{"formula": "protolytic elimination of HF from WH3F3 + H2 to form WH4F2 in the gas phase", "xc": "ωB97X-D3(BJ)", "distance between the newly bonded W and H atoms in the first product [Å]": 1.68, "Mayer bond order (MBO) of the newly formed W–H bond in the first product": 0.91, "partial atomic charge (Hirshfeld) on W in product 1 [e]": 0.62, "H-F bond length in the second product (bond formed by the reaction) [Å]": 0.93, "Mayer bond order (MBO) of the newly formed H–F bond in the second product": 0.97}